First-principles data

orthorhombic Sb2Se3, point defect Ag_Sb, Wyckoff 4c, CN = 6 (Se), d_avg = 2.95 Å, growth conditions minimizing the formation energy, with μ_Ag − μ_Ag(element) = -0.16 eV and μ_Sb − μ_Sb(element) = -0.65 eV by r2SCAN+rVV10 with HSE06 band edges (remark: a lower state may be missing; the defect may not keep this charge in a larger cell; not checked against measurements) -> charge-state -4 formation energy (EF at the VB maximum) 4.85 eV
Ge(OH)2F-SiH3 + HO2⁻ reaction in aqueous solution (Ge–Si bond oxidation, SiGe cluster model), with 3 extra water molecules treated explicitly, 1 mol L⁻¹ etchant, oxidation via a multistep mechanism by ωB97M-V/SMD//B3LYP-D4 (remark: this method missed its lab check; no saddle was found, so a constrained structure stands in for it) -> G(TS1) − G(separated reactants) for Ge–O formation at 25 °C 13.6 kJ mol⁻¹
4H-SiC in P63mc, P on Si's site next to vanadium (V, which isn't a vacancy) on Si's site, 4H polytype, charge 0, spin 1, on the quasi-cubic site of Si and the quasi-cubic site of Si, about C1 symmetry, nucleus: Si with 4 C at 1.84 to 1.90 Å, 3.09 Å from the atom with the most spin, mean of 2 alike by HSE06 (remark: the isotropic part lacks core polarization) -> ²⁹Si HFC Axx (principal value of smallest magnitude) -15.3 MHz, ²⁹Si A-tensor principal component of second-largest magnitude -15.6 MHz, largest-magnitude principal value of the ²⁹Si hyperfine tensor -18.3 MHz
bare θ-TaN(0001), ending in Ta, surface Ta atom (bonded to H and 3 N; level with the adsorbate-free surface's top heavy atom; one of 2 alike) beside reacted SiMe3(NMe2) (split into C4H12NSi (on Ta), CH2 (on Ta) and H (on Ta)), coverage 1.12 per nm² by r2SCAN+rVV10 (remark: the surface is metastable, as it has a lower form; other products may be lower) -> d_Ta-H 1.99 Å, shortest Ta–N bond 2.23 Å, longest Ta-N bond distance 2.24 Å
interstitial B at the coincidence interface of tetragonal MoSi2(110) with TiN(001), most stable interstitial site, one solute atom per 1.06 nm², matched at 6:12 surface cells, rotated by 1.7°, TiN strained by 2.7% and -3.8% by r2SCAN (remark: not checked against measurements; an idealized interface, with no sites tried inside the TiN) -> E_segr vs interstitial solute in bulk MoSi2 (<0 = bound) -2.63 eV
H atom transfer from adsorbed C2H5 to the Al-terminated Ni2Al3(10-11) surface, leaving C2H4* by rev-vdW-DF2 -> carbon-hydrogen distance in the activated complex (bond being broken) 2.02 Å, TS imaginary mode frequency with a frozen slab (absolute value) 237 cm⁻¹, net adsorbate charge at the transition state from Bader analysis -0.83 e, ΔZPE‡ (forward) -0.15 eV
Ga1 Sb1 in F-43m, cubic, interstitial Be at the core of the 30° Shockley partial dislocation with Ga core atoms, Burgers vector 1/6⟨112⟩, line along ⟨110⟩, glide plane (111), core structure: glide set, with its core atoms paired along the line, one defect per 17.3 Å of line by dielectric-dependent r2SCAN hybrid on r2SCAN geometries (remark: the same calculation in r2SCAN missed its lab check in Si; an electronic state is unsure) -> binding energy to the dislocation in charge state 0 (positive = attractive) 0.77 eV
the reaction CH2CCH* → CHCCH* + H* on Hf/N-terminated HfN(100) by harmonic transition-state theory on r2SCAN+rVV10//rev-vdW-DF2 (remark: the same calculation in rev-vdW-DF2 missed its lab check on barriers) -> log₁₀ of the forward rate constant kf (s⁻¹) at 200 °C 2.0, log₁₀ of the forward rate constant kf (s⁻¹) at 300 °C 3.9, log₁₀ of the forward rate constant kf (s⁻¹) at 400 °C 5.3, log10 of the reverse rate coefficient in s⁻¹ per surface site at 300 °C, for unit coverages of the reacting species 2.1
AlClI* → AlI* + Cl* step on a θ-CuAl2(101) slab with mixed Al/Cu termination by optB88-vdW//rev-vdW-DF2 (remark: the same calculation in rev-vdW-DF2 missed its lab check; the surface itself rearranges) -> reaction barrier measured from the adsorbed reactant 0.41 eV
N5 Ta4 in I4/m, tetragonal, point defect La_i by r2SCAN (remark: not checked against measurements; it pushes an atom of Ta off its site) -> heat of solution of La from bulk lanthanum 2.59 eV
dissociation SiH3CH3* → SiH2CH3* + H* on the mixed Ru/Si-terminated RuSi(110) surface (CsCl structure) precovered with 8.2 CH3 per nm², simulation cell of 0.97 nm² in the surface plane by harmonic transition-state theory on RPBE//rev-vdW-DF2 (remark: the surface itself rearranges; the layer rearranges into a higher form than its reference, and a lower one may exist) -> log10 of the reverse rate coefficient in s⁻¹ per surface site at 300 °C, for unit coverages of the reacting species 10.0, log10 of the reactive sticking coefficient at 300 °C, neglecting site blocking by the layer -15.7
CaTiO3 perovskite with 1 Ca→K and 1 Ti→Nb substitutions per 8 formula units, stress-free P1 structure, one SQS configuration, axes of the pseudocubic cell with a ≤ b ≤ c by PBEsol (remark: not checked against measurements; the perovskite cell's tilts and polarity may come from its cation order) -> average bond angle at the anions bridging octahedra 155.7 deg, maximum absolute deviation of the lattice angles α, β, γ from 90° 0.9 deg
slab model of the orthorhombic Pca21 HfO2 (100) surface (free-standing, 6 cation layers), polarization axis c, 1×2 in-plane supercell, no surface passivation, 2 Hf replaced by Sm plus 1 O vacancy per 51 Å², substitution in the cation layer nearest the surface by r2SCAN+rVV10 (remark: not checked against measurements; the doped film is only metastable) -> average ECN of Sm 4.85, mean samarium bond length ⟨d⟩ 2.299 Å, average Bader charge of Sm 2.13 e, distance between the two closest Sm atoms 4.43 Å, shortest Sm–V_O distance 2.45 Å, average change in bond vectors far from the dopants 0.02 Å
Re monomer on bare GaN(10-10) by PBEsol (remark: the same calculation in r2SCAN+rVV10 missed its lab check on metal adatoms; the adatom is metastable, as it's lower once it enters or rearranges the surface) -> atomic adsorption energy with respect to the isolated atom (negative means binding) -4.003 eV
YF3 (010) with one YF3 unit added, reaction Y(hfac)2* + F* + Hhfac(g) → Y(hfac)3* + HF(g) at the added Y atom (originally bonded to 6 F), lateral cell area of 1.66 nm² by rev-vdW-DF2//r2SCAN+rVV10 (remark: not checked against measurements) -> ΔE_rxn for the ligand-uptake step -0.02 eV
amorphous oxide with a metal composition of In:Ga:Zn = 1:4:1, Ga atom (bonded to 5 O; 2.98 Å from the defect) at interstitial H (charge -1; as H on metal; nearest metals Ga at 1.6 Å, Zn at 1.8 Å, Ga at 2.8 Å, Ga at 2.9 Å and Ga at 3.0 Å) by r2SCAN (remark: such values missed their lab check; a learned potential made the glass; usually not the lowest form at this charge) -> ⁷¹Ga quadrupolar coupling constant C_Q -8.7 MHz, asymmetry parameter η of the electric field gradient tensor 0.89
bare Rh(111), band of the symmetric Rh-C stretch of CH3 bonded to three Rh (one mode per cell) at the reacting site after the step InMe3 → InMe2* + Me*, 1.0 nm² cell by r2SCAN+rVV10 (remark: such values missed their lab check in r2SCAN+rVV10; the product may have lower forms) -> harmonic vibrational wavenumber ν̃ 359 cm⁻¹, harmonic freq. (deuterated, H → D) 333 cm⁻¹
gaseous SiH3(NH2), name: aminosilane by binary-encounter-Bethe (BEB) theory on G0W0 levels//ωB97X-D3(BJ) (remark: this method missed its lab check) -> total electron ionization (EI) cross-section maximum 7.24 Å²
amorphous SiO2 with 4.1 OH per nm², band of the symmetric N-C stretch of CH3 bonded to N (one mode per cell) at the reacting site after the step O-H* + SiMe3(NMe2) → O-SiMe2(NMe2)* + CH4, 1.5 nm² cell by r2SCAN+rVV10 (remark: not checked against measurements; one small patch, and a learned potential made the glass; noisy force constants; the product may have lower forms) -> out-of-plane IR intensity per cell 0.7 km/mol
the reaction Al(CH3)2Cl* → Al(CH3)2* + Cl* on Al/Rh-terminated RhAl(110) precovered with 3.0 PF3 per nm², 1.01 nm² cell by harmonic transition-state theory on optB88-vdW//rev-vdW-DF2 (remark: the same calculation in rev-vdW-DF2 missed its lab check on clean surfaces' barriers; the saddle has no imaginary mode on a rigid slab; may be too fast, as any rise to the separated fragments isn't counted) -> log₁₀ of the forward rate constant kf (s⁻¹) at 200 °C 11.1, log₁₀ of the forward rate constant kf (s⁻¹) at 300 °C 11.4, log₁₀ of the forward rate constant kf (s⁻¹) at 400 °C 11.6, log10 of the reactive sticking coefficient at 300 °C, neglecting site blocking by the layer 0.0
dissociation of adsorbed SiFCH3 into adsorbed SiCH3 and adsorbed F on the Si-terminated (021) surface of C49-TiSi2 (indexed with a < c < b) by optB88-vdW//rev-vdW-DF2 (remark: not checked against measurements) -> reaction energy at infinite separation of the adsorbed species -0.14 eV
uncovered In0.5Ga0.5As (110) crystal face, etch step CH2F2(g) → CH2F (on 1 As) + F (on 1 Ga) (CH2F2 breaking its C-F bond), periodic slab with a lateral area of 1.46 nm² by transition-state theory on HSE06-D3(BJ)//r2SCAN+rVV10 (remark: not checked against measurements; the alloy is an ordered stand-in) -> log10 of the elementary-step rate per free surface site in s⁻¹ from the gas at p = 1 Torr and T = 25 °C -10.0, log10 of the elementary-step rate per free surface site in s⁻¹ from the gas at p = 1 Torr and T = 250 °C -5.1, log10 of the elementary-step rate per free surface site in s⁻¹ from the gas at p = 1 Torr and T = 600 °C -2.2, log10 k (k in s⁻¹, reaction from the adsorbed state, 25 °C) -5.3, log10 k (k in s⁻¹, reaction from the adsorbed state, 250 °C) 1.8, log10 k (k in s⁻¹, reaction from the adsorbed state, 600 °C) 5.7
amorphous In-Ga-O with In:Ga = 1:2, O atom (of a hydroxyl; neighbours Ga at 2.08 Å (which has 5 O), Ga at 2.13 Å (5 O), In at 2.20 Å (6 O); H at 1.000 Å; 1.0 Å from the defect) at interstitial H (charge +1; as a hydroxyl; nearest metals In at 2.5 Å, In at 2.5 Å, In at 2.7 Å, Ga at 2.7 Å and Ga at 2.7 Å), spectral broadening 1 eV, measured ZnO peak used as the energy calibration standard by r2SCAN with a full core hole (remark: such values missed their lab check; a learned potential made the glass) -> oxygen K-edge XAS onset (0.25 Mb cross-section threshold) 533.60 eV, O K-edge XAS centroid (528–548 eV) 539.85 eV, photon energy of the 1st of 2 absorption maxima at the oxygen K edge 535.0 eV, absorption peak position E_peak at the O K edge (peak 2 of 2) 540.5 eV
Ga vacancy (V_Ga) near the Al2O3/Ga-terminated GaAs(001) interface, interface 1, upper (001) surface of GaAs, cation-terminated, adjoining Al2O3: site 6.1 Å within GaAs, bonded to 4 As by HISS (remark: one site in one model; a metastable level in HSE06; not converged with the cell's size; a broken-symmetry spin state; the same calculation in HSE06 missed its lab check) -> -1/-2 CTL relative to the GaAs VBM 0.40 eV